Calculations on a C–F defect pair (C_{O}–F_{O}) in alpha-Al2O3 (R-3c, No. 167) (charge 0, spin 1/2, about C1 symmetry, nucleus: O with 4 Al at 1.88 to 1.98 Å, 2.66 Å from the atom with the most spin) with DFT-HSE06 yield an isotropic ¹⁷O hyperfine coupling a of -34.8 MHz, an axial ¹⁷O hyperfine coupling b (A∥ = a + 2b) of -6.43 MHz, a quadrupole coupling eQVzz/h of ¹⁷O of 2.54 MHz, a field-gradient asymmetry η of 0.37, a net spin on the atom (in its Voronoi cell) of 0.044 electrons and a net s spin on the atom (in its PAW sphere) of 0.004 electrons.
Calculations on a F–Mg defect pair (F_{O}–Mg_{Ga}) in monoclinic Ga2O3 (charge +1, spin 1/2, on the O site with 3 Ga at a mean 1.91 Å and the Ga site with 6 O at a mean 2.00 Å, about C1 symmetry, nucleus: O with 3 Ga at 1.85 to 1.93 Å, 2.77 Å from the atom with the most spin) with DD-PBE0 on HSE06 geometries yield an isotropic ¹⁷O hyperfine coupling a of -4.52 MHz, an axial ¹⁷O hyperfine coupling b (A∥ = a + 2b) of -5.25 MHz, a quadrupole coupling eQVzz/h of ¹⁷O of 6.68 MHz and a net spin on the atom (in its Voronoi cell) of 0.027 electrons.